First-principles data

Ag2 Au1 Cd1 Sc4 in R-3m, +3% uniaxial strain along [0001], other dimensions held by r2SCAN → ⟨dNN⟩ 2.927 Å, shortest Cd–X distance (X in the first shell) 3.032 Å, maximum distance from Cd to its first-shell neighbors 3.360 Å